Calculated properties

With r²SCAN, we obtain for B4Nd2Ni5 [C2/m, No. 12] an energy width ΔE of the hyperbolic window of 0.00 eV and an interband ε_2 averaged over 800–2500 nm of 34. Calculations on AcMg2Ag [Cmcm] with r²SCAN yield an energy width ΔE of the hyperbolic window of 0.00 eV and an interband ε_2 averaged over 800–2500 nm of 41. With r²SCAN, we obtain for Ir2La3Zn4 [C2/m, No. 12] an energy width ΔE of the hyperbolic window of 0.00 eV and an interband ε_2 averaged over 800–2500 nm of 44. With r²SCAN, we obtain for Au3GeY4 [Pmm2, No. 25] an energy width ΔE of the hyperbolic window of 0.00 eV and an interband ε_2 averaged over 800–2500 nm of 33. Calculations on Cu5Ge [Cmmm] with r²SCAN yield an energy width ΔE of the hyperbolic window of 0.00 eV and an interband ε_2 averaged over 800–2500 nm of 28. With r²SCAN, we obtain for YMg5Pd6 [P2/m] an energy width ΔE of the hyperbolic window of 0.00 eV and an interband ε_2 averaged over 800–2500 nm of 29. With r²SCAN, we obtain for Ba2Au4ZnGa3 [P-4m2] an energy width ΔE of the hyperbolic window of 0.00 eV and an interband ε_2 averaged over 800–2500 nm of 32. With r²SCAN+rVV10, we obtain for PdPtTe4 [P2/m, No. 10] an energy width ΔE of the hyperbolic window of 0.00 eV and an interband ε_2 averaged over 800–2500 nm of 46. With r²SCAN, we obtain for Mg2Pd5Si2Zn [P4/mbm, No. 127] an energy width ΔE of the hyperbolic window of 0.00 eV and an interband ε_2 averaged over 800–2500 nm of 39. With r²SCAN+rVV10, we obtain for La4PS3 [I4/mmm, No. 139] an energy width ΔE of the hyperbolic window of 0.00 eV and an interband ε_2 averaged over 800–2500 nm of 1.6. With r²SCAN, we obtain for Cu3ScY2 [P4/mmm, No. 123] an energy width ΔE of the hyperbolic window of 0.00 eV and an interband ε_2 averaged over 800–2500 nm of 31. With r²SCAN+rVV10, we obtain for Ni3Se4 [R-3m, No. 166] an energy width ΔE of the hyperbolic window of 0.00 eV and an interband ε_2 averaged over 800–2500 nm of 48.